DFT results

* bare Ru(0001) surface, reaction [C5H7O2]* + Ru(C6H6)(chd) → [C5H7O2]Ru(C6H6)* + chd (Ru(C6H6)(chd) = (benzene)(1,3-cyclohexadiene)ruthenium) at a full inhibitor layer of acetylacetone (enol) (bound by Hacac → C5H7O2* + ½ H2; 2.5 per nm²), surface cell area 1.57 nm², p = 10 Pa: transition-state theory on r²SCAN+rVV10 (remark: not checked against measurements; from a constrained structure, not a true saddle; with estimated vibrations) log10 of the site-normalized net reaction rate in s⁻¹ at 150 °C, with competing channels neglected -26.2, log10 of the site-normalized net reaction rate in s⁻¹ at 250 °C, with competing channels neglected -21.4, log10 of the site-normalized net reaction rate in s⁻¹ at 350 °C, with competing channels neglected -18.1
* Sn-doped Rh(111) (one substitutional dopant, site 4.3 Å below the surface): r²SCAN+rVV10 on rescaled rev-vdW-DF2 geometries (remark: the same calculation in rev-vdW-DF2 missed its lab check on pure metals; the slab may have a lower magnetic state) impurity formation energy E$_{form}$ for Sn in place of Rh, relative to the elemental solids α-Sn and Rh -0.54 eV
* amorphous In-Ga-Zn oxide (In:Ga:Zn = 3:1:1), Zn atom (bonded to 4 O; 2.77 Å from the defect) at an O vacancy holding one H (charge -1; as H on metal; the missing O was bonded to 2 In and 2 Zn; nearest metals Ga at 1.6 Å, In at 1.6 Å, Zn at 2.1 Å, Ga at 3.2 Å and Zn at 3.4 Å): HSE06 on r²SCAN geometries (remark: such values missed their lab check; a learned potential made the glass; it may ionize in a larger cell; metals trap two of the electrons, and in HSE06 such forms are almost never as stable as charge +1) ⁶⁷Zn quadrupolar coupling constant C_Q 31.6 MHz
* Mo(110) with one threefold-site O atom per two top-layer Mo atoms (2×1 periodicity), surface Mo atom (bonded to O and 10 Mo, and to O and C of the adsorbate; 1.1 Å below the adsorbate-free surface's top heavy atom) beside intact adsorbed Mo(CO)6, surface coverage 0.89 nm⁻²: r²SCAN on r²SCAN+rVV10 geometries (remark: at best metastable, as a reacted form is lower) ground-state partial charge on Mo from Bader analysis 0.66 e, Bader charge of Mo with the core hole (hole charge included) 0.20 e
* OH-terminated α-cristobalite SiO$_2$(101) bearing 4.9 single Si–OH groups per square nanometer, Cl atom (bonded to Ge; accepting an H bond from O; one of 2 alike) of intact adsorbed GeCl2, surface coverage 0.61 nm⁻²: r²SCAN ΔSCF on r²SCAN+rVV10 geometries (remark: its lab check passed, but had no case like this) Cl 2p3/2 XPS binding energy referred to the vacuum level of the surface before adsorption and calibrated to a single measured peak 204.59 eV
* TiN, $\mathrm{In_{Ti}}$–$\mathrm{V_{Ti}}$ complex, at the lowest point of the migration energy curve: DFT-r2SCAN (remark: a rival form or path lies close; not checked against measurements) lowest principal elastic dipole moment (positive sign: defect expands the lattice) 5.8 eV, intermediate eigenvalue of the elastic dipole tensor (positive for lattice expansion) 5.8 eV, largest principal value of the elastic dipole tensor (positive for lattice expansion) 8.8 eV
* amorphous-phase InGaZnO$_4$, O atom (neighbours Ga at 1.85 Å (which has 4 O), Zn at 1.89 Å (3 O), Zn at 1.98 Å (4 O); 3.93 Å from the defect) at an O vacancy (charge +2; the missing O was bonded to 2 Ga and 1 Zn; nearest metals Zn at 1.8 Å, Ga at 2.2 Å, Ga at 2.3 Å, Zn at 2.9 Å and Zn at 3.4 Å), spectrum broadened by 1 eV, photon energies calibrated using the experimental ZnO peak: r²SCAN with half a core hole (remark: such values missed their lab check; a learned potential made the glass) O K-edge absorption onset at a cross section of 0.25 Mb 531.84 eV, absorption-weighted mean photon energy ⟨E⟩ at the O K edge from 528 to 548 eV 538.77 eV, location of the 1st of 2 maxima in the O K-edge absorption cross-section 535.8 eV, position of the 2nd of 2 oxygen K-edge absorption peaks 540.8 eV
* thermal atomic layer deposition of Ir on Ir(111) from IrH(PF$_3$)$_4$ and NH$_3$, with IrH(PF$_3$)$_4$ dosed first, doses: 10 Pa for 2 s then 100 Pa for 10 s, with 5 s purges: a mean-field microkinetic model on optB88-vdW//rev-vdW-DF2 (worse than guessing on published processes) (remark: this model missed its lab check; near this end, growth that counts as self-limited may still rise with the dose) lowest deposition temperature within the ALD window, scanned from 50 to 400 °C 225 °C, maximum deposition temperature within the ALD window, scanned from 50 to 400 °C 275 °C
* Ni(Me-amd)2 adsorbed on Al/Ni-terminated NiAl(110), Me-amd: N,N'-dimethylacetamidinate: rev-vdW-DF2 vibrational zero-point energy change accompanying adsorption 0.07 eV, net atoms-in-molecules (AIM) charge of the adsorbate -1.64 e, work function change upon adsorption at one adsorbate per 1.64 nm² -1.60 eV, wavenumber of the stiffest harmonic adsorbate mode 3061 1/cm
* amorphous Al$_2$O$_3$ surface with an OH density of 7.2 nm⁻², reaction O-H* + AlMe3 → O-AlMe2* + CH4 (AlMe3 = trimethylaluminium) at a full inhibitor layer of acetic acid (bound by AcOH + OH* → C2H3O2* + H2O; 5.4 per nm²), less one molecule per cell,, surface cell area 1.11 nm², p = 10 Pa: transition-state theory on optB88-vdW//r²SCAN+rVV10 (remark: not checked against measurements; one patch of a glass that a learned potential made; the reference layer relaxed to a lower form; the slab has a lower form; with estimated vibrations) Arrhenius desorption energy E$_{des}$ of the gaseous product, T = 250 °C 0.06 eV, log10 of the desorption rate constant of the gaseous product in s⁻¹ at 250 °C 12.5
* amorphous 1:1:4 indium-gallium-zinc oxide, O atom (neighbours Ga at 1.87 Å (which has 5 O), Zn at 2.00 Å (4 O), Zn at 2.04 Å (5 O), In at 2.32 Å (6 O)), defect-free quenched configuration #1, spectral broadening 1 eV, measured ZnO peak used as the energy calibration standard: r²SCAN with a full core hole (remark: not checked against measurements; a learned potential made the glass) σ$_{peak}$ (O K-edge absorption, 1st of 4 peaks) 0.82 Mb, O K-edge absorption cross section at the 2nd of 4 peaks 1.00 Mb, O K-edge XAS peak height (absolute cross section, 3rd of 4 peaks) 0.77 Mb, O K-edge NEXAFS peak height (absolute cross section, 4th of 4 peaks) 0.49 Mb
* GeSi$_3$ (P$\bar{4}$m2, #115), $\mathrm{Ga_{Ge}}$, ordered phase of the alloy: DD-RSH-CAM (remark: this method missed its lab check) most positive stable charge state 0.00 e, lowest stable charge state q -1 e